Simulation summary

Within HISS, an O vacancy near the interface of amorphous SiO2 on amorphous InGaZnO4 (model 2) (5.4 Å into the amorphous SiO2 from interface 1, total charge 0, reaction: Si-Si + H2S → Si-SH + H-Si) (remark: one path at one site in one model; an end point may not be fully relaxed; not checked against measurements) is found to have an energy of the initial state relative to the neutral site alone and H2S in the gas of 0.30 eV, an energy of the transition state relative to the neutral site alone and H2S in the gas of 2.72 eV and an energy of the final state relative to the neutral site alone and H2S in the gas of 0.78 eV.